First-principles data

[r2SCAN] Pu2C3-type Y₂C₃ (remark: doubtful: the cells may differ in a second way, such as a distortion that only some of them made, so their differences needn't come from the stated change): shortest bond length from Y to its first coordination sphere = 2.508 Å